DFT results

When an O atom (bonded to 1 In, 1 Ga and 1 Zn; 3.07 Å from the defect) at an O vacancy (charge 0; the missing O was bonded to 2 Ga and 1 Zn; nearest metals Ga at 1.5 Å, Ga at 1.6 Å, Zn at 1.9 Å, Zn at 3.1 Å and Ga at 3.7 Å) in amorphous InGaZnO4 of low density (5.24 g/cm³) is calculated with LAK on r²SCAN geometries (remark: such values missed their lab check; a learned potential made the glass), the ¹⁷O C_Q is 4.28 MHz. When adsorbed HCHO on N/Ti-terminated TiN(100) is calculated with rev-vdW-DF2 (remark: this method missed its lab check on binding energies), the ΔG_ads (harmonic approximation, 200 °C, 10 Pa) is 0.00 eV, the ΔG_ads (harmonic approximation, 300 °C, 10 Pa) is 0.26 eV and the ΔG_ads (harmonic approximation, 400 °C, 10 Pa) is 0.51 eV. When substitutional Cu on the W site in amorphous W39Si23N38 (sample mean, one value per site) is calculated with PBEsol on r²SCAN geometries (remark: not checked against measurements; a learned potential made the glass; some hops differ from the host atom's; sites were chosen for an easy hop of the host's atom), the binding energy to a neighboring W vacancy (positive = attractive) is 0.09 eV and the Q − Q_self for the vacancy hop, with W as the self-diffusing atom (barrier difference less binding) is -0.72 eV. We ran rev-vdW-DF2//r²SCAN+rVV10 on W(NtBu)2(NMe2)2 adsorbed on bare Ge(100), with buckled dimers (p(2×2)) (molecular adsorption, coverage 0.39 nm⁻²) (remark: the same calculation in r2SCAN+rVV10 missed its lab check) and found that its adsorption energy E_ads (negative = exothermic) is -1.76 eV. When zincblende GaN with 16.7% Yb cation substitution (fully relaxed, single Ga40Yb8N48 SQS) is calculated with DFT (PBEsol) (remark: not checked against measurements), the energy above the wurtzite phase is 38.2 meV per formula unit. When (111) cleavage through a layer of substitutional Ge on Al sites in cubic Al (Fm-3m) (3.63 Ge atoms/nm² (1 per 4 primitive surface cells), charge-neutral supercell, cleaved between atomic layers 2.30 Å apart) is calculated with RPBE on rescaled r²SCAN geometries (remark: not checked against measurements), the W_sep(with Ge) − W_sep(pure) per Ge atom for rigid cleavage is -0.34 eV, the peak cohesive stress in unrelaxed cleavage, approximated by the stress at r2SCAN's peak-stress opening is 9.48 GPa and the relative change in maximum cleavage stress with respect to the pristine crystal, estimated at the separation where the r²SCAN traction peaks is -12.3 %. We ran rev-vdW-DF2 on Ni(CH3NC(CH3)NCH2) adsorbed on Ni-terminated δ-Ni2Si(100) (axes b < a < c) and found that its shortest Ni-Si distance (adsorbate Ni, surface Si) is 2.25 Å, its shortest bond from adsorbate Ni to surface Ni is 2.42 Å, its shortest C-Ni distance (adsorbate C, surface Ni) is 1.98 Å, its shortest N-Ni distance (adsorbate N, surface Ni) is 1.92 Å, its d(Ni–N) in the adsorbate is 1.96 Å and its longest intra-adsorbate C-N bond length is 1.47 Å. When RuO4 adsorbate on the clean (111) surface of iridium (molecular adsorption, coverage 0.98 nm⁻²) is calculated with rev-vdW-DF2 (remark: the same calculation in r2SCAN+rVV10 missed its lab check; at best metastable, as a reacted form is lower in r2SCAN+rVV10), the adsorption energy E_ads (negative = exothermic) is -2.90 eV. We ran hybrid DFT (HSE06) on the V_Hf center (V = vanadium) in free-standing monolayer HfSe2 (1T polytype) (remark: depends on the cell's size; a hybrid suits the metal reservoir poorly; a lower bound, as the guest's own compounds aren't counted; not checked against measurements) and found that its formation energy of the neutral defect under Hf-rich conditions, with μ_V referenced to bcc V is 2.18 eV and its formation energy of the neutral defect under Se-rich conditions, with μ_V referenced to bcc V is -2.47 eV. When the gas-phase reaction GaCl2(NHtBu) → GaCl2 + NHtBu is calculated with PBE0-D3(BJ), the r(Ga-N), leaving ligand, reactant geometry is 1.784 Å, the total WMBO to the leaving ligand is 1.03, the relaxed bond force constant k_relaxed for the bond that dissociates is 399 N/m, the total Bader charge of the departing ligand in the reactant complex is -0.46 e and the electronic dissociation energy with fragments kept at their geometries in the reactant is 351 kJ mol⁻¹. When a germanium atom occupying a cobalt lattice site (Ge_Co) in cubic CoSi2 (Fm-3m) is calculated with DFT (r2SCAN), the Ge Bader charge is -0.90 e, the local magnetic moment on Ge is 0.0 μB, the relaxation volume ΔV_rel is 10.4 Å³ and the nearest Ge–Si separation is 2.50 Å. When the Mo-Mo contact between bcc (110) faces with interfacial F at 7.1 at/nm² (stacking from bottom to top, close-packed rows parallel) is calculated with RPBE (remark: the same calculation in r2SCAN missed its lab check; an idealized interface), the work of separation W_sep at the weakest plane is 1.62 J m⁻². We ran r²SCAN-D4//ωB97X-D3(BJ) on the gas-phase dissociative ionization e⁻ + W(NtBu)2(NMe2)2 → W(NtBu)2(NMe2)⁺ + NMe2 + 2 e⁻ (remark: not checked against measurements) and found that its thermochemical threshold Eth(0 K) is 9.93 eV. When the band of the umbrella of GeH3 bonded to Ge (one mode per cell) at the reacting site after the step GeH4(g) → GeH3* + H* (at neighbouring atoms of two dimers in one row (bare Si and bare Ge)) on bare silicon (001) surface with a 2×1 reconstruction (A_cell = 2.4 nm²) is calculated with rev-vdW-DF2 (remark: not checked against measurements; the product may have lower forms), the infrared band strength per cell for out-of-plane polarisation is 120 km/mol. When Ta(NH2)F3* → Ta(HF)(NH)F2* on the N-terminated ε-TaN(10-11) surface is calculated with optB88-vdW//rev-vdW-DF2 (remark: the same calculation in rev-vdW-DF2 missed its lab check), the activation energy from the adsorbed reactant is 2.09 eV. We ran r²SCAN + Boltzmann transport with a constant mean free path on orthorhombic RhZrGe (Pnma) (r2SCAN-relaxed structure, b < a < c) (remark: this method missed its lab check; the bands' parts of the mean Hall coefficient nearly cancel, so unequal scattering could change even its sign) and found that its apparent carrier concentration from the magnitude of the mean Hall coefficient at 295 K is 7.83 ×10²² cm⁻³ and its ratio of Hall mobility to mean free path (in nm) at 295 K is 0.468 cm²/Vs. We ran DFT (LDA) on polar orthorhombic ZrO2 with Ti substituting for 12.5% of the cations (film orientation (001), 0% biaxial strain, Zr28Ti4O64 simulation cell, one quasi-random structure) (remark: not checked against measurements) and found that its mean static dielectric constant at fixed strain is 28.6, its static dielectric constant normal to the film at fixed strain is 30.2, its one third of the trace of the optical dielectric tensor is 5.78, its static dielectric constant for E ∥ a (long axis), clamped cell is 24.2, its strain-clamped static dielectric constant εbb is 31.3 and its clamped static relative permittivity along the polar axis c is 30.2. When an O atom (bonded to 1 In and 3 Zn; to 4 Zn without the defect; 3.84 Å from the defect) at interstitial H (charge +1; as a hydroxyl; nearest metals Zn at 2.5 Å, Zn at 2.5 Å, In at 2.7 Å, Ga at 2.9 Å and Zn at 3.0 Å) in amorphous 1:3:6 indium-gallium-zinc oxide is calculated with DFT (r2SCAN) (remark: such values missed their lab check; a learned potential made the glass; the structure isn't a minimum in HSE06), the ¹⁷O C_Q is 2.28 MHz and the quadrupolar asymmetry parameter ηQ is 0.78. We ran DFT (PBEsol) on halite-structured Al0.67Sc0.33N with a cation-site Be occupancy of 4.17% and an anion-site O occupancy of 4.17% (fully relaxed, single Al30Sc16Be2N46O2 SQS) (remark: the same calculation in r2SCAN+rVV10 missed its lab check) and found that its energy above the wurtzite phase is 42.5 meV per formula unit. When cubic RhSi (P213) (0.2 at% Rh above stoichiometry) is calculated with RPBE + transition-state theory with r²SCAN vibrations (remark: the same calculation in r2SCAN missed its lab check on diffusion in compounds; a lower path may exist), the Ea of the net-transport (non-tracer) diffusivity of Si at 300 °C is 0.70 eV, the log10 of the mass-transport (non-tracer) diffusion coefficient of Si in cm²/s at 100 °C is -13.3, the log10 of the mass-transport (non-tracer) diffusion coefficient of Si in cm²/s at 300 °C is -9.9 and the log10 of the mass-transport (non-tracer) diffusion coefficient of Si in cm²/s at 400 °C is -9.0. When an O atom (bonded to 4 Zn at 1.91 to 2.04 Å) in amorphous Ga-Zn oxide (Ga:Zn = 1:5) (defect-free, quenched sample 2) is calculated with LAK on r²SCAN geometries (remark: such values missed their lab check; a learned potential made the glass), the ¹⁷O C_Q is 1.97 MHz. When H outdiffusion at θ-CuAl2(001) (Al termination) (1.4 H atoms/nm², from the lowest-energy site at a depth of 2.15–4.3 Å to the lowest-energy site within 2.15 Å below the surface) is calculated with rev-vdW-DF2 (remark: not checked against measurements; a site at another depth inside the film is more stable; only for the fall into a nearer minimum, so the whole way out may be far slower), the prefactor of the rate constant at 300 °C is 1.1e+13 s⁻¹. We ran DFT (r2SCAN) on a Zn atom (bonded to 5 O; to 4 O without the defect; 3.97 Å from the defect) at an O vacancy holding two H (charge +2; as one H on metal and a hydroxyl; the missing O was bonded to 3 In and 1 Ga; nearest metals Ga at 1.7 Å, In at 2.3 Å, In at 2.6 Å, In at 2.9 Å and In at 3.3 Å) in amorphous 3:1:1 indium-gallium-zinc oxide (remark: such values missed their lab check; a learned potential made the glass) and found that its C_Q (e²qQ/h) of ⁶⁷Zn is -11.6 MHz and its quadrupolar asymmetry parameter ηQ is 0.86. When (cyclopentadienyl)tris(dimethylamido)hafnium adsorbed on hydroxylated monoclinic ZrO2(-111) with 4.5 bridging OH nm⁻² (slab cell with a surface area of 1.33 nm²) is calculated with r²SCAN+rVV10 (remark: not checked against measurements; a lower, reacted state exists; includes a rearrangement of the surface), the adsorption energy for molecular (undissociated) adsorption, negative if favourable is -1.36 eV.